Formula, Space group, Functional, Remark, Result
rhombohedral TiBaO3, -, PBE, -, lowest zone-center optical phonon frequency (negative if imaginary) 153.0 cm⁻¹
fcc W, -, rSCAN, -, density of states N(E) averaged over approximately E_F ± 0.2 eV 1.248 states/eV per atom
AgAu, Pm, PBE, -, density of states N(E) averaged over approximately E_F ± 0.2 eV 0.257 states/eV per atom
AlB2-type TiB2, P6/mmm, PBEsol, without LO-TO splitting, ω_max(Γ) 902 cm⁻¹